Compound	System	Method	Remark	-1/-2 trap level above the valence band edge of 4H-SiC [eV]	-2/-3 trap level above the valence band edge of 4H-SiC [eV]	-3/-4 trap level above the valence band edge of 4H-SiC [eV]
a Si vacancy near the interface of SiO2 on 4H-SiC(11-20)	6.8 Å into the 4H-SiC from interface 2, at a site bonded to 4 C	TASK	one site in one model; the same calculation in HSE06 missed its lab check	2.00	2.41	2.91